First-principles data

rev-vdW-DF2//r2SCAN+rVV10 predicts that the reaction Hf(acac)4* → Hf vacancy + Hf(acac)4(g) at a top Hf atom (originally bonded to 6 F) on HfF4 in the amorphous phase (1.39 nm^2 surface supercell) (remark: not checked against measurements; a state may be metastable; crowded by its periodic images; includes a rearrangement of the surface; one site of one small amorphous model) has an etch product desorption energy of 2.28 eV.